Simulation summary

According to r2SCAN+rVV10 on rev-vdW-DF2 geometries, an ordered monolayer of the phosphonic acid C4H11O3P (R-PO(OH)2 → RPO3H* + ½ H2, R = butyl) on bare Au(111) (remark: this kind of calculation missed its lab check; without the herringbone reconstruction) has an optimal packing density among 3.43, 3.92 and 4.58 (lowest energy per molecule) of 4.58 molecules/nm².